Computed values

Y4ZrN5 (C2/m) / r2SCAN / mass per unit volume: 6.13 g/cm3 / E_compound − E_competing phases: 2 meV atom⁻¹ / cohesive energy Ec: 6.58 eV/atom / electronic density of states at the Fermi level N(EF): 0.14 per eV per atom
perovskite HfCaO3 / r2SCAN+rVV10 / mass per unit volume: 7.03 g/cm3 / E_compound − E_competing phases: -38 meV atom⁻¹ / cohesive energy Ec: 7.20 eV/atom
MgCd2Se2S (Cmc21) / r2SCAN+rVV10 / mass per unit volume: 4.61 g/cm3 / E_compound − E_competing phases: 42 meV atom⁻¹ / cohesive energy Ec: 3.17 eV/atom
YbFe6Ge6 (P6/mmm) / r2SCAN / mass per unit volume: 8.51 g/cm3 / E_compound − E_competing phases: -16 meV atom⁻¹ / cohesive energy Ec: 4.30 eV/atom / electronic density of states at the Fermi level N(EF): 0.26 per eV per atom
Co2GeSi (P2_1) / r2SCAN / mass per unit volume: 8.07 g/cm3 / E_compound − E_competing phases: 71 meV atom⁻¹ / cohesive energy Ec: 4.70 eV/atom / electronic density of states at the Fermi level N(EF): 0.19 per eV per atom
ZrSrGe2O7 (C2) / r2SCAN / mass per unit volume: 4.72 g/cm3 / E_compound − E_competing phases: 12 meV atom⁻¹ / cohesive energy Ec: 5.86 eV/atom
Nb2BaO6 (Pmma) / r2SCAN / mass per unit volume: 5.48 g/cm3 / E_compound − E_competing phases: 36 meV atom⁻¹ / cohesive energy Ec: 6.61 eV/atom; vs experiment: Nb2BaO6 (phase not stated): density 5.44 g/cm³
Y2PPo (R-3m) / r2SCAN / mass per unit volume: 6.43 g/cm3 / E_compound − E_competing phases: -29 meV atom⁻¹ / electronic density of states at the Fermi level N(EF): 0.41 per eV per atom
CoNdGe (P4/nmm) / r2SCAN / mass per unit volume: 7.58 g/cm3 / E_compound − E_competing phases: 26 meV atom⁻¹ / electronic density of states at the Fermi level N(EF): 0.37 per eV per atom
InMn7N2 (P4/mmm) / r2SCAN / mass per unit volume: 6.72 g/cm3 / E_compound − E_competing phases: 1 meV atom⁻¹ / cohesive energy Ec: 3.78 eV/atom / electronic density of states at the Fermi level N(EF): 0.53 per eV per atom
In3Bi2S7 (Cmc2_1) / r2SCAN+rVV10 / mass per unit volume: 5.57 g/cm3 / E_compound − E_competing phases: 124 meV atom⁻¹ / cohesive energy Ec: 3.40 eV/atom / electronic density of states at the Fermi level N(EF): 0.29 per eV per atom
MnTl3O6 (R-3) / r2SCAN / mass per unit volume: 9.32 g/cm3 / E_compound − E_competing phases: 67 meV atom⁻¹ / cohesive energy Ec: 3.74 eV/atom / electronic density of states at the Fermi level N(EF): 0.18 per eV per atom
Th3N4 (R-3m) / r2SCAN / mass per unit volume: 10.50 g/cm3 / E_compound − E_competing phases: -234 meV atom⁻¹ / cohesive energy Ec: 7.12 eV/atom; vs experiment: density 10.5 g/cm³ (rhombohedral, theoretical (full) density)
CuAgSe2 (C2/m) / r2SCAN+rVV10 / mass per unit volume: 6.86 g/cm3 / E_compound − E_competing phases: 12 meV atom⁻¹ / cohesive energy Ec: 3.31 eV/atom / electronic density of states at the Fermi level N(EF): 0.28 per eV per atom
Tm5S7 (C2/m) / r2SCAN+rVV10 / mass per unit volume: 6.89 g/cm3 / E_compound − E_competing phases: -8 meV atom⁻¹ / electronic density of states at the Fermi level N(EF): 0.11 per eV per atom
MoTi (Cmmm) / r2SCAN / mass per unit volume: 7.55 g/cm3 / E_compound − E_competing phases: 55 meV atom⁻¹ / cohesive energy Ec: 5.22 eV/atom / electronic density of states at the Fermi level N(EF): 1.09 per eV per atom
Bi3Cu2Sb3O14 (R-3m) / r2SCAN+rVV10 / mass per unit volume: 8.06 g/cm3 / E_compound − E_competing phases: 56 meV atom⁻¹ / cohesive energy Ec: 4.31 eV/atom / electronic density of states at the Fermi level N(EF): 0.10 per eV per atom
InMgSc (P-62m) / r2SCAN+rVV10 / mass per unit volume: 4.51 g/cm3 / E_compound − E_competing phases: 23 meV atom⁻¹ / cohesive energy Ec: 3.26 eV/atom / electronic density of states at the Fermi level N(EF): 0.17 per eV per atom
VCu2O5 (C2/m) / r2SCAN+U / mass per unit volume: 4.13 g/cm3 / E_compound − E_competing phases: 90 meV atom⁻¹
filled skutterudite Fe4LaSb12 / r2SCAN / mass per unit volume: 7.84 g/cm3 / E_compound − E_competing phases: 46 meV atom⁻¹ / cohesive energy Ec: 3.26 eV/atom / electronic density of states at the Fermi level N(EF): 0.23 per eV per atom
TaON (C2/m) / r2SCAN / mass per unit volume: 8.68 g/cm3 / E_compound − E_competing phases: 44 meV atom⁻¹ / cohesive energy Ec: 7.30 eV/atom
MnCo3Ge2 (P-3m1) / r2SCAN / mass per unit volume: 8.91 g/cm3 / E_compound − E_competing phases: 30 meV atom⁻¹ / cohesive energy Ec: 4.37 eV/atom / electronic density of states at the Fermi level N(EF): 0.28 per eV per atom
Zn2TeS (R3m) / r2SCAN+rVV10 / mass per unit volume: 5.11 g/cm3 / E_compound − E_competing phases: 83 meV atom⁻¹ / cohesive energy Ec: 2.91 eV/atom
PdLu2Si3 (Pmm2) / r2SCAN / mass per unit volume: 8.15 g/cm3 / E_compound − E_competing phases: 51 meV atom⁻¹ / cohesive energy Ec: 5.27 eV/atom / electronic density of states at the Fermi level N(EF): 0.35 per eV per atom